DFT results

Task: estimate the r2SCAN result for Be substituting for Cu (5-fold site) in α-Cu3V2O8 in P-1 (1 in 6).
Answer: highest spin moment of any atom 0.707 μ_B

Task: estimate the HISS result for a neutral Va_C center (site 2 of 2) in V4C3 in Cmmm, orthorhombic (28-atom cell).
Answer: DOS near EF (about ±0.4 eV) 0.458 states/eV per atom

Task: estimate the r2SCAN result for a W5Ag(010) slab in Cmmm, orthorhombic (13.9 Å film).
Answer: DOS near EF (about ±0.2 eV) 0.899 states/eV per atom

Q: What does TASK give for a ZnSn2Bi(11-20) slab in R3m, rhombohedral (8.7 Å film)?
A: The calculated band gap is 0.00 eV.

Q: What does rMS-RPBEl give for a Ta4NbC4(001) slab in I4/m, tetragonal (8.9 Å film)?
A: The electron work function is 3.49 eV.

Q: What does r2SCAN give for Zn substituting for Ga (site 1 of 4) in Ga4Al4NP7 in P1 (1 in 8)?
A: The cell length a is 3.770 angstrom, the unit cell dimension b is 6.531 angstrom, the c is 12.58 angstrom, the mean distance between the dopant and its 4 nearest neighbours is 2.339 angstrom and the change in cell volume per atom is -0.191 %.

Task: estimate the optPBE-vdW result for a Zn_Co center (site 1 of 2) in Mn4RuCo3 in Pmmm, orthorhombic (1 in 12).
Answer: DOS near EF (about ±0.4 eV) 0.933 states/eV per atom, spin polarization near the Fermi level 60.77 %, total spin moment per cell 60.04 μ_B and highest spin moment of any atom 2.897 μ_B

Q: What does PBEsol give for ordered Ta0.25Nb0.75Mo in P2/m, monoclinic?
A: The incompressibility is 235 GPa.

Q: What does HSEsol give for an In2BSb3(100) slab in I-4m2, tetragonal (6.4 Å film)?
A: The calculated band gap is 0.00 eV.

Task: estimate the HSE06 result for the (100) surface of Al5P4Sb in I-4 (4.4 Å film).
Answer: VBM depth below vacuum 5.43 eV

Q: What does r2SCAN give for a Hg_Al center (4-fold site) in RuPtAl4 in R-3m, rhombohedral (1 in 16)?
A: The cell length a is 4.154 angstrom, the c is 20.72 angstrom, the mean distance between the dopant and its 4 nearest neighbours is 2.669 angstrom and the change in cell volume per atom is 2.069 %.

Q: What does r2SCAN give for the (100) surface of Mg2Au2Ag3 in C2/m (13.2 Å film)?
A: The calculated band gap is 0.00 eV.